Calculated properties

ZrNbGe2As2 (P4mm)
functional: MACE-MPA-0 (machine-learned potential)
shear modulus (Hill average): 78.12 GPa
Young's modulus (Hill average): 198.1 GPa
elastic constant C11: 252.3 GPa
elastic constant C12: 101.8 GPa
elastic constant C13: 88.47 GPa
elastic constant C33: 221.4 GPa

Cd2Be2SeS3 (Pm)
functional: WC
energy of formation: -0.77 eV per atom

SrAc2S2H4 (I4/mmm)
functional: HSE
remark: without LO-TO splitting
top optical phonon: 1037 cm⁻¹

Pd4Zr6TiHf (I4mm)
functional: HSE
volume: 19.4 Å³ per atom

Ca3GeF2 (Cmcm)
functional: optB86b-vdW
remark: doubtful: it includes the strain energy of another functional's geometry
energy of formation: -2.34 eV per atom

NaInSe2 (I-42d)
functional: r²SCAN
density: 4.041 g/cm³
mean distance to the nearest neighbour: 2.667 Å
lattice constant a: 6.754 Å
lattice constant c: 10.66 Å
mean distance from In to its 4 nearest neighbours: 2.594 Å

Zn3Sr2O5 (Immm)
functional: GGA-PBEsol
bulk modulus: 120 GPa

MgTi5 (P-6m2), at 10 GPa
functional: GGA-PBEsol
volume: 16.0 Å³ per atom